First-principles data

process e⁻ + TeO2(OH)2 → TeO2(OH)⁻ + OH (DEA, gas phase) by ωB97M-V//ωB97X-D3(BJ) (remark: not checked against measurements) => thermochemical threshold energy at 0 K -1.30 eV
amorphous oxide with a metal composition of In:Ga:Zn = 1:3:6, O atom (bonded to 1 Ga and 2 Zn; 3.15 Å from the defect) at an O vacancy (charge +2; the missing O was bonded to 2 Ga and 2 Zn; nearest metals Zn at 2.4 Å, Ga at 2.4 Å, Zn at 2.5 Å, Ga at 3.0 Å and Zn at 3.1 Å) by r²SCAN (remark: not checked against measurements; a learned potential made the glass; without the cell's charged background, about 0.2 eV higher per unit of positive charge; with the core hole its sign may differ) => initial-state O 1s binding-energy shift (relative to its element's mean in the defect-free film) -0.20 eV, initial-state O 1s binding-energy shift (relative to the same atom without the defect) 0.28 eV
gaseous Re(O)H, name: hydridooxorhenium by r2SCAN-D4//ωB97X-D3(BJ) (remark: not checked against measurements; a ground state's spin is unsure) => vertical ionization energy 8.73 eV, adiabatic ionization energy 8.63 eV, vertical electron affinity 1.21 eV, adiabatic electron affinity 1.29 eV
m-HfO2, point defect Cu_i, total magnetic moment 1 μB for q = 0 and 0 μB for q = -1 by HSE06 (remark: one charge is never the lowest (negative U)) => mass-weighted displacement ΔQ between the charge states (0/-1) 2.56 amu^½ Å, largest displacement of an atom between the charge states (0/-1) 0.15 Å
reaction Co(iPr-dad)2(g) + Si2Cl6(g) → CoSi(s) + 4 CH3CHCH2(g) + SiCl2(g) + 4 HCN(g) + 4 HCl(g), iPr-dad: 1,4-diisopropyl-1,4-diazabutadiene by optB88-vdW//rev-vdW-DF2 (remark: this method missed its lab check, putting depositions too far uphill) => electronic reaction energy 11.47 eV, reaction free energy with each gas at 1 bar (200 °C) 1.74 eV, reaction free energy with each gas at 1 bar (300 °C) -0.05 eV, reaction free energy with each gas at 1 bar (400 °C) -1.83 eV
TiN(100) (clean surface), N atom (bonded to H and 2 C) of intact adsorbed imidazole, coverage 0.86 × 10¹⁴ cm⁻² by r2SCAN ΔSCF on r2SCAN+rVV10 geometries (remark: its lab check passed, but had no case like this) => initial-state part of the N 1s shift (relative to the substrate's own line) 3.79 eV
cleavage of the Si–Ge bond by HF in water for the SiF3-GeH3 cluster model of SiGe, plus 3 explicit H2O, etchant conc. 1 M, proceeding associatively by LC-ωPBE-D3(BJ)/SMD//B3LYP-D4 (remark: this method missed its lab check) => Gibbs energy of the reactant complex relative to the separated reactants (25 °C) 34.9 kJ/mol, Gibbs energy of the first transition state relative to the separated reactants (Si-F forms and 2 H transfers, 25 °C) 38.0 kJ/mol, Gibbs energy of the first intermediate relative to the separated reactants (adduct, 25 °C) 8.5 kJ/mol, Gibbs energy of the second transition state relative to the separated reactants (Si-Ge breaks, 25 °C) 108.8 kJ/mol, Gibbs energy of the second intermediate relative to the separated reactants (with the bond broken and a new group on the center, 25 °C) 90.6 kJ/mol, Gibbs energy of the third transition state relative to the separated reactants (Si-O forms and 2 H transfers, 25 °C) 98.0 kJ/mol
4H-SiC, point defect O_C, 4H structure, net charge 0, Cs-symmetric geometry by PBEsol at r2SCAN's lattice => mean distance from O to 2 Si neighbours (for the defect's O) 1.703 Å